formula  space group  functional  result
C14H12Br2N8O4Pd  P-1  r2SCAN+rVV10  electron DOS effective mass 5.8 m₀; effective density of states for electrons at T = 300 K 3.5e+20 cm⁻³; gap to the next-higher conduction band 0.26 eV; m_dh* 18 m₀; valence band effective density of states N_v at 300 K 1.9e+21 cm⁻³; energy separation between the two highest valence bands 0.20 eV
K2HoYSe4  P2/m  r2SCAN+rVV10  electron DOS effective mass 1.2 m₀; effective density of states for electrons at T = 300 K 3.2e+19 cm⁻³; gap to the next-higher conduction band 0.01 eV; effective mass of holes 0.71 m₀; m_dh* 1.3 m₀; valence band effective density of states N_v at 300 K 3.8e+19 cm⁻³
CaMnTi(PO4)3  Cc  r2SCAN+U  electron DOS effective mass 0.90 m₀; effective density of states for electrons at T = 300 K 2.2e+19 cm⁻³; separation between the lowest conduction band and the next one of the same spin 0.59 eV; E_CBM(opposite spin) − E_CBM 1.09 eV; effective mass of holes 2.3 m₀; m_dh* 2.0 m₀
RbPbBiO3  P21/m  r2SCAN  electron DOS effective mass 0.71 m₀; effective density of states for electrons at T = 300 K 1.5e+19 cm⁻³; gap to the next-higher conduction band 0.84 eV; effective mass of holes 2.3 m₀; m_dh* 4.2 m₀; valence band effective density of states N_v at 300 K 2.2e+20 cm⁻³
CsCaTiBr6  C2  r2SCAN+U+rVV10  electron DOS effective mass 5.4 m₀; effective density of states for electrons at T = 300 K 3.2e+20 cm⁻³; separation between the lowest conduction band and the next one of the same spin 0.06 eV; E_CBM(opposite spin) − E_CBM 0.68 eV; effective mass of holes 8.9 m₀; m_dh* 3.9 m₀
Cs4Rb3AgF8  C2/m  r2SCAN  electron DOS effective mass 0.63 m₀; effective density of states for electrons at T = 300 K 1.3e+19 cm⁻³; gap to the next-higher conduction band 1.25 eV; effective mass of holes 17 m₀; m_dh* 17 m₀; valence band effective density of states N_v at 300 K 1.8e+21 cm⁻³
CoPtTeO6  P42nm  r2SCAN+U  electron DOS effective mass 0.57 m₀; effective density of states for electrons at T = 300 K 1.1e+19 cm⁻³; separation between the lowest conduction band and the next one of the same spin 0.37 eV; effective mass of holes 10 m₀; m_dh* 13 m₀; valence band effective density of states N_v at 300 K 1.1e+21 cm⁻³
C14H10N2NiO4S4  P-1  r2SCAN+rVV10  electron DOS effective mass 2.2 m₀; effective density of states for electrons at T = 300 K 8.1e+19 cm⁻³; gap to the next-higher conduction band 0.71 eV; effective mass of holes 19 m₀; m_dh* 14 m₀; valence band effective density of states N_v at 300 K 1.3e+21 cm⁻³
half-Heusler ZrNiSn  -  r2SCAN  electron DOS effective mass 1.7 m₀; effective density of states for electrons at T = 300 K 5.7e+19 cm⁻³; gap to the next-higher conduction band 1.41 eV; effective mass of holes 0.89 m₀; m_dh* 3.1 m₀; valence band effective density of states N_v at 300 K 1.4e+20 cm⁻³
BaZrNb2O8  P-3m1  r2SCAN  electron DOS effective mass 1.9 m₀; effective density of states for electrons at T = 300 K 6.8e+19 cm⁻³; gap to the next-higher conduction band 0.00 eV; effective mass of holes 3.4 m₀; m_dh* 7.8 m₀; valence band effective density of states N_v at 300 K 5.4e+20 cm⁻³
RbNi(CN)2Cl  I4/mmm  r2SCAN  electron DOS effective mass 7.2 m₀; effective density of states for electrons at T = 300 K 4.8e+20 cm⁻³; separation between the lowest conduction band and the next one of the same spin 0.40 eV; effective mass of holes 1.9 m₀; m_dh* 3.7 m₀; valence band effective density of states N_v at 300 K 1.8e+20 cm⁻³
C6H18Cl2N2O2Zn  P21  r2SCAN+rVV10  electron DOS effective mass 0.61 m₀; effective density of states for electrons at T = 300 K 1.2e+19 cm⁻³; gap to the next-higher conduction band 0.73 eV; effective mass of holes 14 m₀; m_dh* 8.7 m₀; valence band effective density of states N_v at 300 K 6.5e+20 cm⁻³
Na2PdF4  P21/c  r2SCAN  electron DOS effective mass 33 m₀; effective density of states for electrons at T = 300 K 4.8e+21 cm⁻³; gap to the next-higher conduction band 0.00 eV; effective mass of holes 2.6 m₀; m_dh* 7.5 m₀; valence band effective density of states N_v at 300 K 5.1e+20 cm⁻³
K3Er2BiTe6  C2/m  r2SCAN+rVV10  electron DOS effective mass 1.7 m₀; effective density of states for electrons at T = 300 K 5.3e+19 cm⁻³; gap to the next-higher conduction band 0.08 eV; effective mass of holes 1.8 m₀; m_dh* 3.6 m₀; valence band effective density of states N_v at 300 K 1.7e+20 cm⁻³
C11H6F5NO2  P-1  r2SCAN+rVV10  electron DOS effective mass 3.7 m₀; effective density of states for electrons at T = 300 K 1.8e+20 cm⁻³; gap to the next-higher conduction band 0.23 eV; effective mass of holes 6.0 m₀; m_dh* 6.4 m₀; valence band effective density of states N_v at 300 K 4.1e+20 cm⁻³
La2YSbO7  Imma  r2SCAN  electron DOS effective mass 0.55 m₀; effective density of states for electrons at T = 300 K 1e+19 cm⁻³; gap to the next-higher conduction band 1.33 eV; effective mass of holes 1.5 m₀; m_dh* 1.7 m₀; valence band effective density of states N_v at 300 K 5.5e+19 cm⁻³
SrNi2Fe(PO4)3  Imma  r2SCAN+U  electron DOS effective mass 20 m₀; effective density of states for electrons at T = 300 K 2.2e+21 cm⁻³; separation between the lowest conduction band and the next one of the same spin 0.00 eV; effective mass of holes 6.9 m₀; m_dh* 5.3 m₀; valence band effective density of states N_v at 300 K 3.1e+20 cm⁻³
novgorodovaite (Ca2(C2O4)Cl2·2H2O)  -  r2SCAN  electron DOS effective mass 5.7 m₀; effective density of states for electrons at T = 300 K 3.4e+20 cm⁻³; gap to the next-higher conduction band 2.34 eV; effective mass of holes 5.6 m₀; m_dh* 13 m₀; valence band effective density of states N_v at 300 K 1.2e+21 cm⁻³
Cs2ThI4Br2  C2/m  r2SCAN+rVV10  electron DOS effective mass 5.4 m₀; effective density of states for electrons at T = 300 K 3.1e+20 cm⁻³; gap to the next-higher conduction band 0.00 eV; effective mass of holes 2.4 m₀; m_dh* 5.4 m₀; valence band effective density of states N_v at 300 K 3.1e+20 cm⁻³
MnO2  R-3m  r2SCAN+U+rVV10  electron DOS effective mass 2.4 m₀; effective density of states for electrons at T = 300 K 9.5e+19 cm⁻³; separation between the lowest conduction band and the next one of the same spin 1.02 eV; E_CBM(opposite spin) − E_CBM 0.54 eV; effective mass of holes 2.7 m₀; m_dh* 7.1 m₀
Ca5Ga6O14  Cmc21  r2SCAN  electron DOS effective mass 0.40 m₀; effective density of states for electrons at T = 300 K 6.3e+18 cm⁻³; gap to the next-higher conduction band 1.30 eV; effective mass of holes 4.7 m₀; m_dh* 7.9 m₀; valence band effective density of states N_v at 300 K 5.6e+20 cm⁻³
scheelite-type YCrO4  -  r2SCAN+U  electron DOS effective mass 2.4 m₀; effective density of states for electrons at T = 300 K 9.3e+19 cm⁻³; separation between the lowest conduction band and the next one of the same spin 0.97 eV; effective mass of holes 6.0 m₀; m_dh* 13 m₀; valence band effective density of states N_v at 300 K 1.2e+21 cm⁻³
Tb2GeTaN5  Cmc21  r2SCAN  electron DOS effective mass 0.50 m₀; effective density of states for electrons at T = 300 K 8.8e+18 cm⁻³; gap to the next-higher conduction band 1.08 eV; effective mass of holes 0.89 m₀; m_dh* 0.92 m₀; valence band effective density of states N_v at 300 K 2.2e+19 cm⁻³
Rb6US6  R-3  r2SCAN+rVV10  electron DOS effective mass 30 m₀; effective density of states for electrons at T = 300 K 4.1e+21 cm⁻³; gap to the next-higher conduction band 0.34 eV; effective mass of holes 3.8 m₀; m_dh* 9.4 m₀; valence band effective density of states N_v at 300 K 7.3e+20 cm⁻³
C2H4O  P21/c  r2SCAN+rVV10  electron DOS effective mass 0.85 m₀; effective density of states for electrons at T = 300 K 2e+19 cm⁻³; gap to the next-higher conduction band 0.88 eV; effective mass of holes 4.9 m₀; m_dh* 7.7 m₀; valence band effective density of states N_v at 300 K 5.3e+20 cm⁻³
Na2LiCrBr6  R3  r2SCAN+U+rVV10  electron DOS effective mass 8.9 m₀; effective density of states for electrons at T = 300 K 6.7e+20 cm⁻³; separation between the lowest conduction band and the next one of the same spin 0.02 eV; E_CBM(opposite spin) − E_CBM 1.55 eV; effective mass of holes 4.6 m₀; m_dh* 5.4 m₀
La2ZnPtO6  R-3  r2SCAN  electron DOS effective mass 2.5 m₀; effective density of states for electrons at T = 300 K 1e+20 cm⁻³; gap to the next-higher conduction band 1.17 eV; effective mass of holes 2.2 m₀; m_dh* 4.4 m₀; valence band effective density of states N_v at 300 K 2.3e+20 cm⁻³
Na3AgU2Te6  C2/m  r2SCAN+rVV10  electron DOS effective mass 4.9 m₀; effective density of states for electrons at T = 300 K 2.7e+20 cm⁻³; separation between the lowest conduction band and the next one of the same spin 0.00 eV; effective mass of holes 6.0 m₀; m_dh* 6.8 m₀; valence band effective density of states N_v at 300 K 4.4e+20 cm⁻³
FeNbO4  C2/m  r2SCAN+U  electron DOS effective mass 3.6 m₀; effective density of states for electrons at T = 300 K 1.7e+20 cm⁻³; separation between the lowest conduction band and the next one of the same spin 0.06 eV; effective mass of holes 5.4 m₀; m_dh* 7.7 m₀; valence band effective density of states N_v at 300 K 5.3e+20 cm⁻³
CoGa2F9  C2/m  r2SCAN+U  electron DOS effective mass 34 m₀; effective density of states for electrons at T = 300 K 5e+21 cm⁻³; separation between the lowest conduction band and the next one of the same spin 0.00 eV; effective mass of holes 9.2 m₀; m_dh* 13 m₀; valence band effective density of states N_v at 300 K 1.2e+21 cm⁻³
Ag3TiF7  R3m  r2SCAN  electron DOS effective mass 0.71 m₀; effective density of states for electrons at T = 300 K 1.5e+19 cm⁻³; gap to the next-higher conduction band 0.72 eV; effective mass of holes 12 m₀; m_dh* 24 m₀; valence band effective density of states N_v at 300 K 3e+21 cm⁻³
BaCe2MnS5  I4/mcm  r2SCAN  electron DOS effective mass 0.62 m₀; effective density of states for electrons at T = 300 K 1.2e+19 cm⁻³; separation between the lowest conduction band and the next one of the same spin 0.19 eV; E_CBM(opposite spin) − E_CBM 0.31 eV; effective mass of holes 31 m₀; m_dh* 8.9 m₀